Simulation summary

[HSE06] CuMg4V2O10 [C2]: maximum local moment m_max = 0.68 Bohr magnetons, volume magnetization μ_0M = 0.00 T, lowest energy among non-FM spin configurations, referenced to FM = -71 meV per magnetic atom
[r2SCAN] tetragonal VZr₂Si [P4₂/n, No. 86]: maximum local moment m_max = 2.12 Bohr magnetons, volume magnetization μ_0M = 0.00 T, Fermi-level spin polarization magnitude = 0.00 %, lowest energy among non-FM spin configurations, referenced to FM = -188 meV per magnetic atom
[r2SCAN+U+rVV10] triclinic NiBi₃O₆ [P-1, No. 2] (remark: the magnetic order is undecided): maximum local moment m_max = 1.71 Bohr magnetons, volume magnetization μ_0M = 0.00 T
[r2SCAN+U] tetragonal OsFe₂O₆ [P4₂/mnm, No. 136]: maximum local moment m_max = 3.89 Bohr magnetons, volume magnetization μ_0M = 0.00 T, Fermi-level spin polarization magnitude = 0.00 %, lowest energy among non-FM spin configurations, referenced to FM = -28 meV per magnetic atom
[r2SCAN+rVV10] monoclinic Ir₂CoS₅ [C2/c, No. 15]: maximum local moment m_max = 1.19 Bohr magnetons, volume magnetization μ_0M = 0.09 T, Fermi-level spin polarization magnitude = 100 %, lowest energy among non-FM spin configurations, referenced to FM = 8 meV per magnetic atom
[r2SCAN] CaMnZnP2 [P3m1]: maximum local moment m_max = 3.88 Bohr magnetons, volume magnetization μ_0M = 0.00 T, lowest energy among non-FM spin configurations, referenced to FM = -212 meV per magnetic atom
[r2SCAN] LiCr4GaC2 [Pmma]: maximum local moment m_max = 1.92 Bohr magnetons, volume magnetization μ_0M = 0.00 T, Fermi-level spin polarization magnitude = 0.00 %
[r2SCAN+U] triclinic ZrFe₂Ag₂O₅ [P-1, No. 2]: maximum local moment m_max = 3.90 Bohr magnetons, volume magnetization μ_0M = 0.01 T, Fermi-level spin polarization magnitude = 9 %, lowest energy among non-FM spin configurations, referenced to FM = -185 meV per magnetic atom
[r2SCAN] tetragonal Cr₂Zr [I4₁/amd, No. 141]: maximum local moment m_max = 2.65 Bohr magnetons, volume magnetization μ_0M = 0.00 T, Fermi-level spin polarization magnitude = 0.00 %, lowest energy among non-FM spin configurations, referenced to FM = -89.7 meV per magnetic atom
[r2SCAN] orthorhombic Mn₂AlO₆H [Pmn2₁, No. 31]: maximum local moment m_max = 2.44 Bohr magnetons, volume magnetization μ_0M = 0.00 T, lowest energy among non-FM spin configurations, referenced to FM = -41 meV per magnetic atom
[r2SCAN] monoclinic LaBaO₂ [C2/m, No. 12]: maximum local moment m_max = 0.03 Bohr magnetons, volume magnetization μ_0M = 0.02 T, Fermi-level spin polarization magnitude = 16 %
[r2SCAN+rVV10] trigonal PdNi₃Sb₃ [P-3m1, No. 164]: maximum local moment m_max = 0.73 Bohr magnetons, Fermi-level spin polarization magnitude = 12 %
[r2SCAN] orthorhombic Cr₅B [Cmcm, No. 63]: maximum local moment m_max = 2.21 Bohr magnetons, volume magnetization μ_0M = 0.00 T, Fermi-level spin polarization magnitude = 0.00 %, lowest energy among non-FM spin configurations, referenced to FM = -140 meV per magnetic atom
[r2SCAN+U] Ni2InAlO5 [Pmma]: maximum local moment m_max = 1.70 Bohr magnetons, volume magnetization μ_0M = 0.00 T, lowest energy among non-FM spin configurations, referenced to FM = -77 meV per magnetic atom
[r2SCAN+U] triclinic In₂NiGeO₆ [P1, No. 1]: maximum local moment m_max = 1.71 Bohr magnetons, volume magnetization μ_0M = 0.00 T, lowest energy among non-FM spin configurations, referenced to FM = -3 meV per magnetic atom
[r2SCAN+rVV10] tetragonal CoSe [P4₂/mnm, No. 136]: maximum local moment m_max = 2.18 Bohr magnetons, volume magnetization μ_0M = 0.00 T, lowest energy among non-FM spin configurations, referenced to FM = -210.3 meV per magnetic atom
[r2SCAN+rVV10] orthorhombic GaMnMg₂LaP₄ [Pnma, No. 62]: maximum local moment m_max = 3.97 Bohr magnetons, volume magnetization μ_0M = 0.00 T, lowest energy among non-FM spin configurations, referenced to FM = -36 meV per magnetic atom
[r2SCAN] monoclinic Ir₂O₃ [Pm, No. 6] (remark: the magnetic order is undecided): maximum local moment m_max = 0.19 Bohr magnetons, volume magnetization μ_0M = 0.01 T, Fermi-level spin polarization magnitude = 1 %, lowest energy among non-FM spin configurations, referenced to FM = 2 meV per magnetic atom
[r2SCAN+U+rVV10] trigonal WMn₂O₇ [P3, No. 143] (remark: the magnetic order is undecided): maximum local moment m_max = 2.56 Bohr magnetons, volume magnetization μ_0M = 0.00 T, lowest energy among non-FM spin configurations, referenced to FM = -16 meV per magnetic atom
[r2SCAN] tetragonal SnCrSrAs₂ [I4mm, No. 107]: maximum local moment m_max = 3.30 Bohr magnetons, volume magnetization μ_0M = 0.00 T, Fermi-level spin polarization magnitude = 0.00 %, lowest energy among non-FM spin configurations, referenced to FM = -68 meV per magnetic atom
[r2SCAN+U] Li2MnNb2O5 [R3m]: maximum local moment m_max = 3.79 Bohr magnetons, volume magnetization μ_0M = 0.00 T, lowest energy among non-FM spin configurations, referenced to FM = -291 meV per magnetic atom
[HSE06] tetragonal Mn₂GeO₄ [I-42d, No. 122]: maximum local moment m_max = 4.09 Bohr magnetons, volume magnetization μ_0M = 0.00 T, lowest energy among non-FM spin configurations, referenced to FM = -57 meV per magnetic atom
[r2SCAN] Na9Ni7Al12O36 [Amm2] (remark: the magnetic order is undecided): maximum local moment m_max = 0.92 Bohr magnetons, volume magnetization μ_0M = 0.02 T, lowest energy among non-FM spin configurations, referenced to FM = 0.0 meV per magnetic atom
[r2SCAN+rVV10] MgV2Se4 [P21/m]: maximum local moment m_max = 1.93 Bohr magnetons, volume magnetization μ_0M = 0.33 T, Fermi-level spin polarization magnitude = 100 %, lowest energy among non-FM spin configurations, referenced to FM = 9 meV per magnetic atom